Computed values

At the AM05 level, the (001) surface of Si (4.1-Å-thick slab passivated with hydrogen) shows a surface energy γ relative to the bulk crystal and gas-phase H2 of 0.459 J/m2.

At the PBEsol level, the (110) surface of CuIrBeLi in F-43m (5.9 Å thick) shows an avg. NN distance rNN of 2.335 angstrom, a film thickness measured between the outermost atomic centers of 5.739 angstrom and a shortest interatomic distance of 2.251 angstrom.

According to r²SCAN, the (100) surface of monoclinic Y2O3 in C2/m (4.5 Å thick) has a CBM depth below vacuum of 1.64 eV. Measurements on Y2O3 (Ia-3) find an electron affinity of 1.84 eV.

At the PBEsol level, the point defect V_O^0 in 2H-CoBaO3 (30-atom supercell, elemental reference states) shows a defect formation enthalpy ΔHf of 2.34 eV.

According to r²SCAN, the (100) surface of SnCuNi2 in Ama2 (4.2 Å thick) (remark: doubtful: it includes the strain energy of another functional's geometry) has a γ_surf of 1.24 J/m2.

According to PBEsol, the point defect Si_Sn^0 in SnSiO4 in C222_1 (24-atom supercell, elemental reference states) has a defect formation enthalpy ΔHf of -4.50 eV.

At the PBEsol level, a sheet of VSnSe4 in C2/m (2 layers) shows a work function φ of 5.37 eV.

According to LDA, the point defect Al_Ge in α-quartz GeO2 in P3_221 (11.1% Al doping) has a net spin magnetisation per cell of 1 μ_B and a maximum local spin moment of 0.136 μ_B.

According to PBE, Al3GaAs4 in P2/m has a lattice parameter a of 6.079 angstrom, a cell length b of 3.801 angstrom and a c-axis length of 6.573 angstrom.

According to SevenNet-l3i5 (machine-learned potential), HfSiO4 in I41md has an enthalpy of formation of -2.91 eV/atom. In experiments on HfSiO4 (hafnon (zircon structure), I41/amd), the formation enthalpy is -2050.6 kJ/mol (298 K, drop solution calorimetry).

According to r²SCAN, Mg substituting for Zn (4-fold site) in Co3Zn2O8 in P63mc (1 in 4) has a lattice parameter a of 5.646 angstrom, a c-axis length of 9.248 angstrom, an average distance from the impurity site to the 4 nearest atoms of 1.925 angstrom and a change in average atomic volume of 0.171 %.

According to PW91, a (001) film of Nb3Au2 (about 8 Å thick) has a mean density of states in a window of roughly ±0.2 eV centred on EF of 1.098 states/eV per atom.